Calculated properties

## SrIr2GeAs [I4mm]
r²SCAN results
quadrupole coupling size (Ge): 6.63 MHz
highest NQR line (Ge): 1.11 MHz
field gradient Vzz (As): -1.70 ×10²¹ V/m²
field gradient's asymmetry (As): 0.00
quadrupole coupling size (As): 12.8 MHz
highest NQR line (As): 6.40 MHz